Computed values

We ran r²SCAN0 on La2Si3O9 [P-1, No. 2] and found that its computed energy gap is 7.26 eV. We ran Boltzmann equation in r²SCAN on ScTe2 [C2/m] (remark: without scattering by electrons) and found that its κ_ph anisotropy (most conductive over least conductive direction) at T = 300 K in r2SCAN is 2.84, its κ_lat along the lowest-conductivity axis (T = 300 K, r²SCAN) is 2.06 W/(m·K) and its average κ_L at 300 K (BTE, r2SCAN) is 4.30 W/(m·K). When BaTi2O5 [C2] is calculated with HSE, the computed min. direct gap is 4.21 eV. We ran r²SCAN on Fe2CoB2 [P4/mbm, No. 127] and found that its K_0 is 243 GPa. We ran r²SCAN on the (105) surface of Fe5SiB2 [I4/mcm] and found that its surface energy σ is 2.51 J m-2. We ran r²SCAN on the (001) surface plane of MgCd3Se4 [I-42m, No. 121] and found that its surface energy σ is 0.50 J m-2. We ran r²SCAN on Dy2CuS [Cmcm, No. 63] and found that its mean atomic volume is 21.2 Å³ per atom. We ran r²SCAN on the (011) surface plane of HfFe2Si2 [Pbcm, No. 57] and found that its surface energy σ is 1.85 J m-2. When MnCo2In2 [Immm, No. 71] is calculated with r²SCAN, the highest magnetic moment on any atom is 3.62 μB, the saturation magnetic polarisation J_s is 0.00 T, the absolute DOS spin polarization at E_F is 0.00 % and the E(lowest non-FM order) − E(FM) is -25 meV per magnetic atom. We ran r²SCAN+rVV10 on chalcopyrite BeSnP2 and found that its shear elastic modulus is 55 GPa and its E is 135 GPa. When BaY2(TeO3)4 [P-1, No. 2] is calculated with r²SCANh, the ΔH_f is -2.11 eV per atom. We ran r²SCAN on zinc-blende BeS and found that its highest piezoelectric coupling k² for thickness-longitudinal vibration is 0.6 %, its d_33,max is 1.6 pC/N, its highest longitudinal piezoelectric stress constant is 0.28 C/m², its max. clamped-film piezoelectric constant e31,f is 0.24 C/m², its maximum piezoelectric voltage constant g_33 is 25.0 mV m/N and its highest thin-film figure of merit for energy harvesting (e31,f²/ε) is 0.9 GPa. When Ti3WC4 [R-3m] is calculated with r²SCAN, the spin polarization of the current (negative for minority spin) is 0.00 %, the minimum directional plasma frequency is 4.36 eV, the largest principal plasma frequency is 4.39 eV, the resistivity × mean free path (ρλ) is 15.5 10⁻¹⁶ Ω m², the best-axis ρλ product is 15.2 10⁻¹⁶ Ω m² and the resistivity–mean free path product along the least favorable axis is 16.2 10⁻¹⁶ Ω m². We ran r²SCAN on the (015) surface plane of TiVW2 [Immm, No. 71] and found that its surface energy σ is 2.97 J m-2. When PmZn3 [P63/mmc, No. 194] is calculated with r²SCAN, the K_0 is 71 GPa. When CuTaO3 [C2/m] is calculated with Boltzmann equation in r²SCAN+U, the κ_C/(κ_P + κ_C) at T = 300 K (r2SCAN+U phonon BTE) is 10.38 %, the ratio of maximum to minimum directional lattice thermal conductivity at 300 K from the Boltzmann transport equation with r2SCAN+U is 2.82, the κ_lat along the lowest-conductivity axis (T = 300 K, BTE, r²SCAN+U) is 1.81 W/(m·K), the mean fractional linewidth ⟨Γ/ω⟩ at T = 300 K from the r2SCAN+U phonon Boltzmann equation is 2.95 % and the average κ_lat (r2SCAN+U, 300 K) is 3.10 W/(m·K).